[scalar-relativistic r²SCAN] isolated neutral Re–Re atom pair, lowest electronic state found, classical scattering by the repulsive part of the potential, Re striking Re at rest, by laboratory energy (remark: not checked against measurements): nuclear stopping cross section per target atom at a projectile energy of 200 eV = 503 eV Å², nuclear stopping cross section per target atom at a projectile energy of 600 eV = 1050 eV Å², nuclear stopping cross section per target atom at a projectile energy of 2000 eV = 2150 eV Å², nuclear stopping cross section per target atom at a projectile energy of 6000 eV = 3830 eV Å²
[scalar-relativistic r²SCAN] an isolated pair of neutral N and Al atoms, lowest electronic state found, classical scattering by the repulsive part of the potential, N striking Al at rest, by laboratory energy (remark: not checked against measurements): nuclear stopping cross section per target atom at a projectile energy of 152 eV = 126 eV Å², nuclear stopping cross section per target atom at a projectile energy of 456 eV = 189 eV Å², nuclear stopping cross section per target atom at a projectile energy of 1519 eV = 267 eV Å², nuclear stopping cross section per target atom at a projectile energy of 4557 eV = 298 eV Å²
[scalar-relativistic r²SCAN] an isolated pair of neutral Li and Cd atoms, lowest electronic state found, classical scattering by the repulsive part of the potential, Cd striking Li at rest, by laboratory energy (remark: not checked against measurements): nuclear stopping cross section per target atom at a projectile energy of 1720 eV = 400 eV Å², nuclear stopping cross section per target atom at a projectile energy of 5159 eV = 617 eV Å², nuclear stopping cross section per target atom at a projectile energy of 17198 eV = 874 eV Å², nuclear stopping cross section per target atom at a projectile energy of 51594 eV = 1050 eV Å²
[scalar-relativistic r²SCAN] isolated C⁰–Na⁰ atom pair, lowest electronic state obtained, classical binary collision, repulsive part of the potential only, carbon on sodium at rest, incident energy in the lab frame (remark: not checked against measurements): nuclear stopping cross section per target atom at a projectile energy of 152 eV = 104 eV Å², nuclear stopping cross section per target atom at a projectile energy of 457 eV = 159 eV Å², nuclear stopping cross section per target atom at a projectile energy of 1522 eV = 216 eV Å², nuclear stopping cross section per target atom at a projectile energy of 4567 eV = 217 eV Å²
[scalar-relativistic r²SCAN] an isolated pair of neutral N and Ir atoms, lowest electronic state found, classical scattering by the repulsive part of the potential, Ir striking N at rest, by laboratory energy (remark: not checked against measurements): nuclear stopping cross section per target atom at a projectile energy of 1472 eV = 487 eV Å², nuclear stopping cross section per target atom at a projectile energy of 4417 eV = 936 eV Å², nuclear stopping cross section per target atom at a projectile energy of 14723 eV = 1640 eV Å², nuclear stopping cross section per target atom at a projectile energy of 44169 eV = 2360 eV Å²
[scalar-relativistic r²SCAN] an isolated pair of neutral Pd and Ir atoms, lowest electronic state found, classical scattering by the repulsive part of the potential, Ir striking Pd at rest, by laboratory energy (remark: not checked against measurements): nuclear stopping cross section per target atom at a projectile energy of 281 eV = 652 eV Å², nuclear stopping cross section per target atom at a projectile energy of 842 eV = 1310 eV Å², nuclear stopping cross section per target atom at a projectile energy of 2806 eV = 2610 eV Å², nuclear stopping cross section per target atom at a projectile energy of 8419 eV = 4450 eV Å²
[scalar-relativistic r²SCAN] an isolated pair of neutral Na and Ru atoms, lowest electronic state found, classical scattering by the repulsive part of the potential, Ru striking Na at rest, by laboratory energy (remark: not checked against measurements): nuclear stopping cross section per target atom at a projectile energy of 540 eV = 553 eV Å², nuclear stopping cross section per target atom at a projectile energy of 1619 eV = 959 eV Å², nuclear stopping cross section per target atom at a projectile energy of 5396 eV = 1580 eV Å², nuclear stopping cross section per target atom at a projectile energy of 16189 eV = 2240 eV Å²
[scalar-relativistic r²SCAN] isolated Se⁰–Os⁰ atom pair, lowest electronic state obtained, classical binary collision, repulsive part of the potential only, selenium on osmium at rest, incident energy in the lab frame (remark: not checked against measurements): nuclear stopping cross section per target atom at a projectile energy of 142 eV = 276 eV Å², nuclear stopping cross section per target atom at a projectile energy of 425 eV = 547 eV Å², nuclear stopping cross section per target atom at a projectile energy of 1415 eV = 1030 eV Å², nuclear stopping cross section per target atom at a projectile energy of 4245 eV = 1730 eV Å²
[scalar-relativistic r²SCAN] isolated He⁰–Ru⁰ atom pair, lowest electronic state obtained, classical binary collision, repulsive part of the potential only, ruthenium on helium at rest, incident energy in the lab frame (remark: not checked against measurements): nuclear stopping cross section per target atom at a projectile energy of 2625 eV = 294 eV Å², nuclear stopping cross section per target atom at a projectile energy of 7875 eV = 459 eV Å², nuclear stopping cross section per target atom at a projectile energy of 26251 eV = 637 eV Å², nuclear stopping cross section per target atom at a projectile energy of 78753 eV = 675 eV Å²
[scalar-relativistic r²SCAN] isolated P⁰–V⁰ atom pair, lowest electronic state obtained, classical binary collision, repulsive part of the potential only, vanadium on phosphorus at rest, incident energy in the lab frame (remark: not checked against measurements): nuclear stopping cross section per target atom at a projectile energy of 264 eV = 384 eV Å², nuclear stopping cross section per target atom at a projectile energy of 793 eV = 692 eV Å², nuclear stopping cross section per target atom at a projectile energy of 2645 eV = 1070 eV Å², nuclear stopping cross section per target atom at a projectile energy of 7934 eV = 1430 eV Å²
[scalar-relativistic r²SCAN] isolated Ca⁰–Mo⁰ atom pair, lowest electronic state obtained, classical binary collision, repulsive part of the potential only, calcium on molybdenum at rest, incident energy in the lab frame (remark: not checked against measurements): nuclear stopping cross section per target atom at a projectile energy of 142 eV = 233 eV Å², nuclear stopping cross section per target atom at a projectile energy of 425 eV = 431 eV Å², nuclear stopping cross section per target atom at a projectile energy of 1418 eV = 767 eV Å², nuclear stopping cross section per target atom at a projectile energy of 4253 eV = 1130 eV Å²
[scalar-relativistic r²SCAN] isolated Al⁰–Os⁰ atom pair, lowest electronic state obtained, classical binary collision, repulsive part of the potential only, osmium on aluminum at rest, incident energy in the lab frame (remark: not checked against measurements): nuclear stopping cross section per target atom at a projectile energy of 805 eV = 671 eV Å², nuclear stopping cross section per target atom at a projectile energy of 2415 eV = 1240 eV Å², nuclear stopping cross section per target atom at a projectile energy of 8050 eV = 2150 eV Å², nuclear stopping cross section per target atom at a projectile energy of 24151 eV = 3270 eV Å²
[scalar-relativistic r²SCAN] isolated neutral Kr–Kr atom pair, lowest electronic state found, classical scattering by the repulsive part of the potential, Kr striking Kr at rest, by laboratory energy (remark: this method missed its lab check on noble gases' repulsion below 80 eV): nuclear stopping cross section per target atom at a projectile energy of 200 eV = 517 eV Å², nuclear stopping cross section per target atom at a projectile energy of 600 eV = 887 eV Å², nuclear stopping cross section per target atom at a projectile energy of 2000 eV = 1510 eV Å², nuclear stopping cross section per target atom at a projectile energy of 6000 eV = 2370 eV Å²
[scalar-relativistic r²SCAN] isolated Co⁰–Se⁰ atom pair, lowest electronic state obtained, classical binary collision, repulsive part of the potential only, cobalt on selenium at rest, incident energy in the lab frame (remark: not checked against measurements): nuclear stopping cross section per target atom at a projectile energy of 175 eV = 308 eV Å², nuclear stopping cross section per target atom at a projectile energy of 524 eV = 592 eV Å², nuclear stopping cross section per target atom at a projectile energy of 1746 eV = 1070 eV Å², nuclear stopping cross section per target atom at a projectile energy of 5239 eV = 1620 eV Å²
[scalar-relativistic r²SCAN] isolated K⁰–Br⁰ atom pair, lowest electronic state obtained, classical binary collision, repulsive part of the potential only, potassium on bromine at rest, incident energy in the lab frame (remark: not checked against measurements): nuclear stopping cross section per target atom at a projectile energy of 149 eV = 278 eV Å², nuclear stopping cross section per target atom at a projectile energy of 447 eV = 481 eV Å², nuclear stopping cross section per target atom at a projectile energy of 1489 eV = 766 eV Å², nuclear stopping cross section per target atom at a projectile energy of 4468 eV = 1120 eV Å²
[scalar-relativistic r²SCAN] an isolated pair of neutral Y and Rh atoms, lowest electronic state found, classical scattering by the repulsive part of the potential, Rh striking Y at rest, by laboratory energy (remark: not checked against measurements): nuclear stopping cross section per target atom at a projectile energy of 216 eV = 477 eV Å², nuclear stopping cross section per target atom at a projectile energy of 647 eV = 963 eV Å², nuclear stopping cross section per target atom at a projectile energy of 2157 eV = 1870 eV Å², nuclear stopping cross section per target atom at a projectile energy of 6472 eV = 2940 eV Å²